DFT results

We ran r2SCAN on NiPd2Sn4 in C2/m and found that its n(Sn 5p) per atom summed over filled states is 2.5 and its tin 5p band centre (filled states only, Fermi level at zero) is -3.19 eV.

When Nb3Mn4B7 in Cmcm is calculated with r2SCAN, the n(Nb 4d) per atom summed over filled states is 4.1, the niobium 4d band centre (filled states only, Fermi level at zero) is -3.51 eV, the n(Mn 3d) per atom summed over filled states is 5.8, the manganese 3d band centre (filled states only, Fermi level at zero) is -2.50 eV, the n(B 2p) per atom summed over filled states is 2.6 and the boron 2p band centre (filled states only, Fermi level at zero) is -4.87 eV.

We ran r2SCAN+U+rVV10 on MoAg₂Cl₆ in #2 and found that its n(Ag 4d) per atom summed over filled states is 9.9, its centroid of the occupied Ag 4d PDOS (E_VBM = 0) is -1.86 eV, its n(Mo 4d) per atom summed over filled states is 4.4, its n(Cl 3p) per atom summed over filled states is 5.4 and its centroid of the occupied Cl 3p PDOS (E_VBM = 0) is -2.90 eV.

When AuNb₃Ta₄ in #47 is calculated with r2SCAN, the n(Ta 5d) per atom summed over filled states is 3.9, the tantalum 5d band centre (filled states only, Fermi level at zero) is -1.89 eV, the n(Nb 4d) per atom summed over filled states is 4.4, the niobium 4d band centre (filled states only, Fermi level at zero) is -1.82 eV, the n(Au 5d) per atom summed over filled states is 9.4 and the gold 5d band centre (filled states only, Fermi level at zero) is -5.75 eV.